Crystal & Symmetry & Functional & Average electron effective mass [m_e] \\
\hline
orthorhombic RbAgNpS3 & Cmcm & r2SCAN+rVV10 & 4.40 \\